compound & space group & case & theory & remark & result \\
\hline
β-Si$_{3}$N$_{4}$ & P6$_{3}$/m, hexagonal & Al$_{\mathrm{Si}}$-O$_{\mathrm{i}}$ complex, charge +1, spin 1, about C1 symmetry, nucleus: N with 2 Si at 1.73 to 1.75 Å and 1 Al at 1.83 Å, 3.0 Å from the atom with the most spin & HSE06 & - & ¹⁴N isotropic hyperfine coupling constant 9.23 MHz; b(¹⁴N) in A∥ = a + 2b 11.4 MHz; spin density integrated over the atom's Voronoi cell 0.447 electrons; s-orbital spin population in the atom's PAW sphere 0.012 electrons; p-projected spin magnetization within the atom's PAW sphere 0.310 electrons \\
wurtzite AlN & P6$_{3}$mc, hexagonal & V$_{\mathrm{Al}}$-V$_{\mathrm{N}}$ complex, charge -1, spin 1/2, about Cs symmetry, nucleus: N with 4 Al at 1.85 to 1.91 Å, 1.85 Å from the atom with the most spin, mean of 2 alike, the higher in isotropic coupling's size of 2 such & r2SCAN on HSE06 geometries & in a test radical the isotropic part was over 25% off the all-electron value & ¹⁴N isotropic hyperfine coupling constant 8.39 MHz; b(¹⁴N) in A∥ = a + 2b 1.89 MHz \\